Calculated properties

compound	space group	functional	remark	result
hafnium pentatelluride (HfTe5)	Cmcm	HSE06 with spin-orbit coupling	-	energy gap Eg from HSE06 with spin-orbit interaction 0.00 eV; HSE06 topological band gap 0.00 eV
Al5O3N3	Pmm2	r2SCAN meta-GGA	-	shear modulus G 71 GPa; tensile modulus 180 GPa
MgAlRhO4	Imma	DD-RSH-CAM with spin-orbit coupling	-	calculated DD-RSH-CAM direct–fundamental gap difference Eg,dir − Eg 0.00 eV
CsDySb2TeSe4	Pnma	r²SCAN+rVV10	-	B0 30 GPa
(20-1) Ca2(O2)F2 surface	P2_1/m	r²SCAN+rVV10	-	surface energy per unit area 0.93 J/m2
Be2ZrO4	Pba2	r2SCAN meta-GGA	-	total magnetic moment per atom 0.00 μB/atom
Sm2Gd2Cu2TiO10	P2_1/c	r²SCAN+U	4f moments left out	site magnetic moment (max.) 6.83 μ_B; μ0M 0.00 T; min(E_non-FM) − EFM -73 meV per magnetic atom
GeTe3	R-3m	vdW-DF3-opt2	-	atomic volume 28.8 Å³ per atom